compound; space group; case; theory; ΔEf [eV]
Zr3PbO8; I-42m, no. 121; neutral O-site vacancy (3-fold site), 24-site supercell, all Δμ = 0 relative to the elemental phases; MACE-MPA-0+D3(BJ) (machine-learned potential); 1.7